Simulation summary

(Sc, V) co-doped monoclinic ZrO2 (P21/c) with 3.12% Sc and 3.12% V on the cation sites, zero pressure, one Zr30ScVO64 SQS by HSE06 on r2SCAN+rVV10 geometries (remark: not checked against measurements) -> highest filled level relative to the polar Pca21 phase's (aligned at the anions) 0.04 eV, lowest empty level relative to the polar Pca21 phase's (aligned at the anions) 0.01 eV
Fe4/Ta(110), best structure from the search, no reaction with the substrate by r2SCAN+rVV10 (remark: this method missed its lab check) -> binding energy per atom against isolated adatoms (positive if bound) 0.18 eV, energy to detach one atom as an isolated adatom 0.23 eV, energy per atom relative to the bulk metal 0.34 eV, binding energy per atom against free atoms (positive if bound) 4.54 eV, energy to split into adsorbed clusters of 2 and 2 atoms 0.40 eV
monoclinic hafnium(IV) oxide, Si on the Hf site adjacent to W on the Hf site, total spin moment of 1 μB in the +1 charge state and 2 μB in the 0 charge state, with a metastable structure in the 0 charge state by DD-r2SCAN (remark: such values missed their lab check) -> relaxation energy (charge +1, from the geometry of charge 0) 1.01 eV, Huang Rhys factor (charge +1, from the geometry of charge 0) 20, effective phonon energy (charge +1, along the +1/0 configuration coordinate) 45 meV, relaxation energy (charge 0, from the geometry of charge +1) 1.05 eV, Huang Rhys factor (charge 0, from the geometry of charge +1) 21, effective phonon energy (charge 0, along the +1/0 configuration coordinate) 43 meV
corundum (aluminum(III) oxide), Cl on the O site adjacent to Cl on the O site, charge +1, spin 1/2, about C1 symmetry, nucleus: O with 4 Al at 1.84 to 1.97 Å, 2.63 Å from the atom with the most spin by r2SCAN on HSE06 geometries (remark: this charge is never the stable one) -> quadrupole coupling eQVzz/h of ¹⁷O 1.93 MHz, net spin on the atom (in its Voronoi cell) 0.094 electrons
detachment of acac from SiH3 in SiH3OC(CH3)(CHC(CH3)(O))* on Ru(10-11), with both fragments remaining adsorbed, acac: acetylacetonate by harmonic transition-state theory on rev-vdW-DF2 (remark: this method missed its lab check on barriers; a lower, chelated state may have been missed; the path may rise further; it probably has a faster way to split; only an estimate, as no saddle converged) -> log10 of the forward rate constant in s⁻¹ (200 °C) 12.0, log10 of the forward rate constant in s⁻¹ (300 °C) 12.1, log10 of the forward rate constant in s⁻¹ (400 °C) 12.2
α-quartz silicon(IV) oxide, F on the O site adjacent to Ge on the Si site, most stable geometry for each charge state by DD-r2SCAN (remark: not checked against measurements) -> relaxation volume (charge 0) 20.9 Å³
amorphous-phase Ga2O3, Ga atom (neighbours O at 1.89, 1.94, 1.94 and 1.97 Å; H at 1.65 Å; nearest metal Ga at 2.79 Å; 1.65 Å from the defect) at interstitial H (charge -1; as H on metal; nearest metals Ga at 1.7 Å, Ga at 1.8 Å, Ga at 2.6 Å, Ga at 2.9 Å and Ga at 3.2 Å) by HSE06 ΔSCF on r2SCAN geometries (remark: not checked against measurements; a learned potential made the glass; usually not the lowest form at this charge; without the cell's charged background, about 0.2 eV higher per unit of positive charge) -> core-level Ga 2p binding-energy shift (relative to its element's mean in the defect-free film) -0.36 eV
In on Hf's site near the interface of amorphous HfO2 on amorphous InGa3Zn2O8, 1.8 Å into the amorphous HfO2 from interface 1, at a site bonded to 6 O by HSE06 hybrid DFT (remark: one site in one model) -> net spin moment (charge state +1) 0.00 μB, length of the In atom's shortest bond, to O (charge state +1) 2.077 Å, intrinsic atomic orbital (IAO) charge of the In atom (charge state +1) 1.17 e
Si(100)-(2×1), with one F on each dimer atom, C atom (in C6H16NSi; bonded to 3 H and C; one of 4 alike) of reacted SiH3(NiPr2) (split into C6H16FNSi (with F from the slab, with no bond to the surface) and H (on Si)), coverage 0.85 per nm² by HSE06 ΔSCF on r2SCAN+rVV10 geometries (remark: its lab check passed, but had no case like this; other products may be lower) -> core-level C 1s binding energy (from the vacuum level of the adsorbate-free surface, calibrated to one measured line) 290.13 eV
Ti5Si3 (pentatitanium trisilicide) (P63/mcm), bound Br–vacancy pair, with the vacancy on the Ti site,, lowest-energy Ti site, Br coordinated by 5 Ti and 3 Si, vacancy formation energy included, Br referenced to Br2 gas and Ti to the pure element by PBEsol on rescaled r2SCAN geometries (remark: not checked against measurements) -> solution energy (without zero-point energy) 2.03 eV, solution energy (with zero-point energy from r2SCAN) 2.06 eV
aqueous-phase H2O2 oxidation of the SiH2(SiH3)-SiH3 cluster model of Si at its Si-Si bond, no further explicit waters, etchant at 1 mol/L, one-step oxidation by B3LYP-D4/C-PCM (remark: this method missed its lab check) -> Gibbs energy rise at 25 °C (between the two points that set ωB97M-V's barrier) 166.8 kJ/mol
4H-carborundum, P on the Si site adjacent to vanadium on the Si site, most stable geometry for each charge state by HSE06 hybrid DFT (remark: not checked against measurements) -> transition level above the valence band top at a hydrostatic volume change of -1.5% (+1/0) 1.564 eV, transition level above the valence band top at a hydrostatic volume change of +1.5% (+1/0) 1.466 eV, transition level above the valence band top at -2% biaxial strain in the (001) plane (+1/0) 1.560 eV, transition level above the valence band top at +2% biaxial strain in the (001) plane (+1/0) 1.302 eV, transition level above the valence band top at -1% strain under uniaxial stress along [100] in the most favourable orientation (+1/0) 1.474 eV, transition level above the valence band top at +1% strain under uniaxial stress along [100] in the most favourable orientation (+1/0) 1.461 eV
a 5-layer stack of InSe in AbbA BccB CaaC BccB AbbA stacking, sites lettered from the bottom, anions in capitals by HSE06 on r2SCAN+rVV10 geometries (remark: not checked against measurements) -> mean electrostatic potential at layer 2's atoms minus layer 1's (from the bottom) 14.0 mV, mean electrostatic potential at layer 3's atoms minus layer 2's (from the bottom) 0.9 mV, mean electrostatic potential at layer 4's atoms minus layer 3's (from the bottom) -0.9 mV, mean electrostatic potential at layer 5's atoms minus layer 4's (from the bottom) -14.0 mV
amorphous In-Zn oxide (In:Zn = 2:1), In atom (neighbours O at 2.11, 2.16, 2.17, 2.19, 2.22 and 2.25 Å; nearest metal In at 3.17 Å), defect-free, quenched sample 7 by r2SCAN meta-GGA (remark: not checked against measurements; a learned potential made the glass) -> initial-state In 1s binding-energy shift (relative to its element's mean in the defect-free film) -0.34 eV
Gd substituting for Hf at the 180° domain wall on (110) in ferroelectric orthorhombic (Pca2_1) Hf0.5Zr0.5O2, tetragonal pattern reversed, polar layers in register, cation planes alternating along c, charge -1, defect at (0, 0, 0) in the non-polar parent cell, one defect per 74 Å² of wall, wall moving with O crossing the cation plane by LDA on r2SCAN+rVV10 geometries (remark: not checked against measurements; depends on the cell's width) -> barrier for the same area of wall without the defect 0.257 eV
bare CoSi2(111), ending in a Si-Co-Si trilayer, ordered monolayer of the thiol C8H18S (R-SH → RS* + ½ H2, R = octyl), 3.28 molecules per nm², 2 per cell by BEEF-vdW on rev-vdW-DF2 geometries (remark: this kind of calculation missed its lab check; such changes were mostly too negative) -> change in work function on coating -1.54 eV
Al(CH$_{3}$CH(CH$_{2}$)CH$_{3}$)2Cl adsorbed on the Al/Ru-terminated RuAl(110) surface by RPBE//rev-vdW-DF2 (remark: the same calculation in rev-vdW-DF2 missed its lab check) -> adsorption energy (negative if bound) -0.54 eV, formation energy (against Al(s), CH4(g), HCl(g) and H2(g)) 4.71 eV
amorphous In-Zn-O with In:Zn = 1:2, O atom (bonded to 4 Zn; 2.94 Å from the defect) at an O vacancy (charge 0; the missing O was bonded to 2 In and 2 Zn; nearest metals In at 1.7 Å, Zn at 2.1 Å, Zn at 2.4 Å, In at 2.6 Å and Zn at 3.2 Å) by r2SCAN meta-GGA (remark: not checked against measurements; a learned potential made the glass; it may ionize in a larger cell; with the core hole its sign may differ) -> initial-state O 1s binding-energy shift (relative to its element's mean in the defect-free film) -0.01 eV, initial-state O 1s binding-energy shift (relative to the same atom without the defect) 0.19 eV
interstitial H in amorphous In-Zn-O with an In/Zn atomic ratio of 1/5, site mean by HSE06 (relaxed in HSE06) + transition-state theory with r2SCAN prefactors (remark: a learned potential made the glass; not checked against measurements; in r2SCAN it would probably ionise first at some sites; a larger cell would probably lower r2SCAN's barrier at some sites) -> log10 of the lowest-barrier hop's rate per second (charge -1, H moves among the metals, at 100 °C) 0.3
the reactant complex of the gas-phase protolysis Ir(NH2)F5 + NH3 → Ir(NH2)2F4 + HF, quartet by ωB97X-D3(BJ) -> entropy at 298 K and 1 bar relative to the separated reactants -130.0 J/(mol K), F-N distance (additional bond between the two reactants) 2.11 Å, F-N Mayer bond order (additional bond between the two reactants) 0.32, total Hirshfeld charge on the first reactant's atoms -0.49 e, net spin population on the first reactant's atoms 2.24
Mg at the Σ11 (113)[1-10] STGB in fcc Rh, on Rh sites, solute coverage 1.19 atoms/nm² by LAK + Landauer transport (remark: the same calculation in r2SCAN missed its lab check on pure metals' clean boundaries; may not be converged) -> specific resistance added to the clean boundary's 0.066 fΩ m², specific resistance 0.252 fΩ m², mean electron reflection probability 37.5 %, Landauer conductance per area 1.485 ×10¹⁵ S/m²
rhombohedral lanthanum aluminium oxide, Cu on the Al site, spin-polarized, total moment 1 μB at charge state +1 and 2 μB at charge state 0 by DD-r2SCAN + one-dimensional multiphonon theory with HSE06 coupling (remark: from an extrapolated curve; such values missed their lab check badly, and real capture can be far faster) -> direct multiphonon capture cross-section at 300 K (hole capture at charge 0) 6.2e-16 cm²
gas-phase electron-impact dissociative ionization e + ZrCl3(O2CH) → ZrCl3⁺ + O2CH + 2e by CCSD(T)//ωB97X-D3(BJ) (remark: not checked against measurements) -> thermochemical threshold energy at 0 K 13.33 eV
Al(CH3CH(CH2)CH3)(CH3O) adsorbed on Al-terminated D023-ZrAl3(110) by optB88-vdW//rev-vdW-DF2 (remark: the same calculation in rev-vdW-DF2 missed its lab check) -> formation energy (against Al(s), CH4(g), H2O(g) and H2(g)) 0.86 eV
wurtzite-type AlN with magnesium substituted on 16.7% and zirconium on 16.7% of the cation sites, ε = +1% (biaxial), (0001) film, Al32Mg8Zr8N48 SQS supercell, collective wurtzite-to-wurtzite inversion via the layered-hexagonal geometry by DFT-LDA (remark: not checked against measurements) -> switching barrier 158.0 meV per formula unit, energy of the reversed state relative to the start, with the dopants left in place -6.7 meV per formula unit, spontaneous polarization (half the charge switched along c) 107.1 μC/cm²
a bilayer of HfSSe (Se-Hf-S from the bottom) on SnS2 sliding from AbC AcB to AbC BaC stacking, sites lettered from the bottom, anions in capitals, strained to a common lattice by optB86b-vdW (remark: not checked against measurements) -> lattice constant 3.669 Å, change in the electrostatic potential step (vacuum above minus below) -133.0 mV, switchable 2D polarization (half the magnitude of the change in the vertical dipole per area) 0.589 pC/m
Al3Pt2 (P-3m1), anti-site disordering, S_LRO = 0.00, versus 1 for the ordered crystal and 0 for random site occupancy by r2SCAN on PBEsol geometries (remark: the lattice partly rebuilt itself on relaxing; a cell changed shape, which a film might not allow; not fully relaxed) -> density of states at the Fermi level 0.27 states/(eV atom), energy above the perfect crystal 0.343 eV/atom
interstitial H at the coincidence interface of IrAl(110) with O-terminated α-quartz SiO2(0001), lowest-energy interstitial position, area per solute 1.27 nm², commensurate at 10:6 surface cells, twist angle of 0°, in-plane strains of 1.4% and -0.6% in SiO2 by r2SCAN meta-GGA (remark: not checked against measurements; an idealized interface, with no sites tried inside the SiO2; the partner has distorted; the host has moments that may be an artifact) -> segregation energy from an interstitial site in bulk IrAl (negative if bound) -2.73 eV
zinc-blende cadmium(II) telluride, cadmium divacancy, most stable geometry for each charge state by r2SCAN meta-GGA (remark: not checked against measurements) -> relaxation volume (charge -2, Fermi level at the valence band top) -39.6 Å³, relaxation volume (charge -2, Fermi level at the conduction band bottom) -65.1 Å³, slope of the formation energy with tensile biaxial strain in the (001) plane (charge -2, Fermi level at the valence band top, minimum over orientations) 40 meV/%, slope of the formation energy with tensile biaxial strain in the (001) plane (charge -2, Fermi level at the valence band top, maximum over orientations) 115 meV/%, slope of the formation energy with tensile strain under uniaxial stress along [110] (charge -2, Fermi level at the valence band top, minimum over orientations) 18 meV/%, slope of the formation energy with tensile strain under uniaxial stress along [110] (charge -2, Fermi level at the valence band top, maximum over orientations) 80 meV/%
rutile tin(IV) oxide, Al on the Sn site adjacent to N on the O site, charge +4, C1 symmetry, local vibrational mode: the highest of 6 found about its light atoms by HSE06 at r2SCAN's lattice (remark: its lab check passed, but had no case like this; the defect has a further local mode, which wasn't calculated) -> harmonic wavenumber 1376 cm-1
monoclinic zirconium(IV) oxide (P21/c), Tc on the Zr site, charge 0, spin 3/2, about C1 symmetry, nucleus: Zr with 7 O at 2.06 to 2.29 Å, 3.36 Å from the atom with the most spin by HSE06 hybrid DFT (remark: hardly checked against measurements for such a metal; the isotropic part is numerically unsure by about 3 MHz; the isotropic part lacks core polarization) -> principal ⁹¹Zr hyperfine value (smallest in size) -3.75 MHz, principal ⁹¹Zr hyperfine value (middle in size) -4.26 MHz, principal ⁹¹Zr hyperfine value (largest in size) -5.44 MHz
Ti2N (dititanium nitride) (P42/mnm), Cd on the N site by optB86b-vdW on r2SCAN geometries (remark: not checked against measurements) -> solution energy (against bulk Cd and N2) 9.53 eV